First-principles data

With PBEsol on rescaled r2SCAN geometries, we obtain for S trapped at a vacancy of Pt in PtAl2 in Fm-3m (S coordinated by 8 Al) (remark: not checked against measurements; the lowest interstitial has a host atom off its site, which may take a high barrier to reach; in the undisturbed crystal it would dissolve less, bind to vacancies much more strongly and perhaps move faster) an Eb of interstitial S to the vacancy (no ZPE, Eb > 0 for attraction) of 2.15 eV and an Eb(S–vacancy) for interstitial S (positive = bound, incl. r²SCAN ZPE) of 2.15 eV.